Computed values

- surface reaction CH3CH(CH3)CH3_ads → CH3C(CH3)CH3_ads + H_ads on single-crystal Ru(10-11): r²SCAN+rVV10//rev-vdW-DF2 (remark: the same calculation in rev-vdW-DF2 missed its lab check) forward activation barrier from the adsorbed reactant 0.66 eV, transition-state level on the energy profile, with the gas-phase reactant as zero -0.05 eV
- reaction Mo((CH3)3CN)2(N(CH3)2)2* → Mo(CH3C(CH2)(CH3)N)((CH3)3CN)(N(CH3)2)2* + H* on Mo(321): RPBE//rev-vdW-DF2 forward activation barrier from the adsorbed reactant 0.60 eV, transition-state level on the energy profile, with the gas-phase reactant as zero -0.15 eV
- elementary step *PO → *O + *P on the Al/Rh-terminated (110) surface of RhAl: RPBE//rev-vdW-DF2 forward activation barrier from the adsorbed reactant 0.71 eV
- dissociation of adsorbed SiH3SiHSiH3 into adsorbed SiH3SiH and SiH3 on Si-terminated hexagonal MoSi2(10-11): rev-vdW-DF2 (remark: this method missed its lab check; a lower path, on which other bonds change too, may exist; the barrier may be far too high, as the path may not begin at the reactant's lowest pose) forward activation barrier from the adsorbed reactant 0.46 eV
- the reaction AlH2(N(CH3)3)* → AlH(N(CH3)3)* + H* on Al/Sc-terminated Al3Sc(111): optB88-vdW//rev-vdW-DF2 (remark: the same calculation in rev-vdW-DF2 missed its lab check) forward activation barrier from the adsorbed reactant 0.45 eV
- loss of the cyclic C(CHCH3)CHCHCHCH ligand from adsorbed Rh(cyclo-C(CHCH3)CHCHCHCH) to the Rh(211) surface, leaving Rh*: r²SCAN+rVV10//rev-vdW-DF2 (remark: the same calculation in rev-vdW-DF2 missed its lab check; close to its periodic image, so may depend on the cell's size; the slab's lower magnetic state isn't used) forward activation barrier from the adsorbed reactant 0.48 eV
- the reaction Ru(Cp)* → Ru(cyclo[CCHCHCHCH])* + H* on Al-terminated RuAl(100): r²SCAN+rVV10//rev-vdW-DF2 (remark: the same calculation in rev-vdW-DF2 missed its lab check) forward activation barrier from the adsorbed reactant 2.35 eV
- SiF3N(CH3)2* dissociation to N(CH3)2* + SiF3* on Mo3Si(110)-Si: optB88-vdW//rev-vdW-DF2 (remark: the same calculation in rev-vdW-DF2 missed its lab check; DFT didn't follow the whole path) forward activation barrier from the adsorbed reactant 0.40 eV, transition-state level on the energy profile, with the gas-phase reactant as zero -0.28 eV